Simulation summary

| compound | case | method | remark | position of the band's lowest-lying mode in the harmonic approximation [cm-1] | harmonic frequency ω of the band's highest-frequency mode [cm-1] | ν̃_harm (E ⊥ surface) [cm-1] | harmonic vibrational frequency (E ∥ surface) [cm-1] |
|---|---|---|---|---|---|---|---|
| β-Si3N4(0001) with 6.0 NH2 and 6.0 NH per nm² | band of the antisymmetric Si-N stretch of NH bonded to two Si (mixed with the bend of NH bonded to two Si; motion of the slab's own bonds; 9 modes per cell), 1.5 nm² cell | r2SCAN+rVV10 | such values missed their lab check in r2SCAN+rVV10 | 940 | 966 | 940 | 953 |
| slab of Si(001) with an otherwise unterminated 2×1 surface | band of the Ge-H stretch of GeH bonded to three Si (2 modes per cell) at the reacting site before the step H* + H* → H2(g) (at neighbouring atoms of two dimers in one row (Ge-H and Ge-H)), cell area 2.4 nm² | r2SCAN+rVV10 | - | 2059 | 2088 | 2074 | 2066 |
| a-SiO2 surface at a coverage of 4.1 OH/nm² | band of the rock of CH3 bonded to Si (mixed with the antisymmetric Si-C stretch of CH3 bonded to Si; motion of the slab's own bonds; the 3rd highest in wavenumber of 3 such; 3 modes per cell) at the reacting site after the step O-H* + SiMe3Cl → O-SiMe3* + HCl, cell area 1.5 nm² | r2SCAN+rVV10 | such values missed their lab check in r2SCAN+rVV10; one small patch, and a learned potential made the glass; the product may have lower forms; less sure, as it couples to atoms that were held | 658 | 692 | 687 | 668 |